DFT results

dissociation of adsorbed N₂H₄ into 2 adsorbed NH₂ on Mo(110) with 3.6 preadsorbed PF₃ per nm², 1.12 nm² of surface per periodic cell | r2SCAN+rVV10//rev-vdW-DF2 (remark: the same calculation in rev-vdW-DF2 missed its lab check on clean surfaces' barriers) | activation barrier from the adsorbed reactant: 0.60 eV | reverse activation barrier from the separately adsorbed products: 2.85 eV | energy of the transition state less that on the clean surface, both relative to the gas: -0.45 eV
splitting of surface-bound HfNF₃ into surface-bound HfF₃ and one nitrogen adatom on the hafnium/nitrogen-terminated (100) face of HfN | r2SCAN+rVV10//rev-vdW-DF2 (remark: the same calculation in rev-vdW-DF2 missed its lab check; the saddle has no imaginary mode on a rigid slab) | activation barrier from the adsorbed reactant: 3.34 eV
dissociation step *CC(CF₃)O → *CF₃CO + *C on the (100) facet of Ir | rev-vdW-DF2 (remark: this method missed its lab check) | activation barrier from the adsorbed reactant: 0.87 eV
the reaction Ru(cymene)(chd)* → Ru(chd)* + cymene* on Ru(0001) precovered with 5.0 O per nm², 1.59 nm² cell, chd: 1,3-cyclohexadiene, cymene: p-cymene | RPBE//rev-vdW-DF2 (remark: DFT didn't follow the whole path; the reactant is unbound in this method, so this means little) | activation barrier from the adsorbed reactant: 1.99 eV
the reaction CH3Br* → CH3* + Br* on Mo/Si-terminated tetragonal MoSi2(110) | r2SCAN+rVV10//rev-vdW-DF2 (remark: the same calculation in rev-vdW-DF2 missed its lab check) | activation barrier from the adsorbed reactant: 0.90 eV | energy of the transition state relative to the gas-phase reactant: 0.02 eV
Rh(acac)3* → Rh(acac)2* + acac* on B-precovered Rh(111) (23.5 B/nm²), 1.57 nm² cell, acac: acetylacetonate | optB88-vdW//rev-vdW-DF2 (remark: the same calculation in rev-vdW-DF2 missed its lab check on clean surfaces' barriers; the surface itself rearranges; the layer has a lower arrangement that the search missed; the search may have missed a lower arrangement of the layer; DFT didn't follow the whole path) | activation barrier from the adsorbed reactant: 0.82 eV
reaction Ni(CH3NC(CH3)NCH2)(Me-amd)* → Ni(Me-amd)* + CH3NC(CH3)NCH2* on Ni/Si-terminated NiSi(010) (axes b < a < c), Me-amd: N,N'-dimethylacetamidinate | RPBE//rev-vdW-DF2 (remark: the surface itself rearranges; the path may rise further; may include a sideways shift of the top layer, which this method favours; only an estimate, as no saddle converged) | activation barrier from the adsorbed reactant: 0.04 eV
AlH₃Cl_ads → AlH₂Cl_ads + H_ads on aluminum-terminated NiAl(100) | rev-vdW-DF2 (remark: this method missed its lab check) | activation barrier from the adsorbed reactant: 0.29 eV
AlClI₂* → AlI₂* + Cl* on Al/Cu-terminated η2-CuAl(001) (axes b < c < a) | RPBE//rev-vdW-DF2 | activation barrier from the adsorbed reactant: 0.48 eV | energy of the transition state relative to the gas-phase reactant: -0.97 eV
CH₃CHCHC_ads → CH₂CHCHC_ads + H_ads on aluminum-terminated Ni₂Al₃(101̄1) | r2SCAN+rVV10//rev-vdW-DF2 (remark: the same calculation in rev-vdW-DF2 missed its lab check) | activation barrier from the adsorbed reactant: 1.13 eV
SiH₂Cl₂* → SiH₂Cl* + Cl* on the Si-terminated CoSi₂(111) surface with 1.3 iPr-amd/nm² preadsorbed, 1.49 nm² cell, iPr-amd: N,N'-diisopropylacetamidinate | optB88-vdW//rev-vdW-DF2 (remark: the same calculation in rev-vdW-DF2 missed its lab check on clean surfaces' barriers) | activation barrier from the adsorbed reactant: 0.98 eV | reverse activation barrier from the separately adsorbed products: 1.75 eV | energy of the transition state relative to the gas-phase reactant: 0.47 eV